Q: What does HSE06 on r²SCAN geometries give for an O atom (bonded to 1 In, 1 Ga and 1 Zn; to 2 In, 1 Ga and 1 Zn without the defect; 3.32 Å from the defect) at interstitial H (charge -1; as a hydroxyl; nearest metals Zn at 2.4 Å, Ga at 2.5 Å, Ga at 2.5 Å, In at 2.7 Å and Zn at 3.2 Å) in amorphous InGaZnO4 (remark: such values missed their lab check; a learned potential made the glass; metals trap two of the electrons, and in HSE06 such forms are almost never as stable as charge +1; includes a lasting rearrangement of the glass)?
A: The ¹⁷O quadrupolar coupling constant C_Q is 5.90 MHz.